Calculated properties

At the transition-state theory on r2SCAN+rVV10 level, one Cl atom on free-standing monolayer 1H-WS2 lacking two S atoms, one from each face and as near each other as possible (remark: not checked against measurements; bonds of the sheet break open; the atom probably desorbs more easily than it passes; rough, by a factor of ten or more; no tunnelling) shows a log10 of the rate of crossing the barrier through the sheet in s⁻¹ (from where it lands, 25 °C) of -54.7, a log10 of the prefactor for crossing the barrier through the sheet in s⁻¹ (from where it lands, 25 °C) of 12.4, a log10 of the rate of crossing the barrier through the sheet in s⁻¹ (from where it lands, 400 °C) of -17.2 and a log10 of the prefactor for crossing the barrier through the sheet in s⁻¹ (from where it lands, 400 °C) of 12.5.